Computed values

According to r2SCAN+rVV10, aniline adsorbed on bare hexagonal La2O3(0001) (molecular adsorption, coverage 0.83 nm⁻²) has a closest bonding distance of adsorbate C to surface La of 3.16 Å, a closest bonding distance of adsorbate N to surface La of 2.97 Å, a minimum H-bond length, adsorbate N-H···O (H···acceptor distance) of 2.15 Å, a largest change in C-N bond length on adsorption of -0.014 Å and a largest change in N-H bond length on adsorption of 0.010 Å.